formula  symmetry  case  functional  result
copper selenide CuSe  Pmmn, No. 59  -  r2SCAN+D3(BJ)  density of states within about 0.2 eV of the Fermi level 0.442 states/eV per atom; mean Fermi velocity 5.272 10⁵ m/s
tantalum tungsten selenide TaWSe4  -  isolated sheet  PW91  density of states within about 0.2 eV of the Fermi level 0.513 states/eV per atom
titanium cobalt aluminum nitride Ti4CoAlN2  P-6m2, No. 187  -3% axial strain in the [0001] direction  PBEsol  density of states within about 0.2 eV of the Fermi level 0.678 states/eV per atom; energy relative to the unstrained cell 9.983 meV/atom; uniaxial stress, positive in tension -8.722 GPa
tantalum platinum telluride TaPt2Te6  C2/m, No. 12  -  rev-vdW-DF2  density of states within about 0.2 eV of the Fermi level 0.521 states/eV per atom